Formula  Symmetry  Theory  Remark  Energy of mixing from Hf4AgZnAl6 and Hf4AgZnGa6 in the C2/m structure [meV/atom]
triclinic Hf4AgZnAl4Ga2  P-1  PW91  doubtful: it includes the strain energy of another functional's geometry  -11.05